vdW-DF-cx gives Ba₂SrHf₃O₉ (Cmmm) (under 5 GPa pressure) a calculated energy gap of 3.6 eV.

PBEsol gives B4As3Sb (Cm) (-3% biaxial strain in the (001) plane) a maximum first-shell bond length around boron of 2.207 angstrom and a strain along the (001) plane normal of 1.375 %.